DFT results

1. wurtzite Al0.67Sc0.33N containing 16.7 at.% boron relative to total cations, (0001) film at +3% biaxial strain, one quasi-random Al24Sc16B8N48 cell: DFT (LDA) (remark: not checked against measurements) lattice constant a 3.295 Å, cell length c 4.586 Å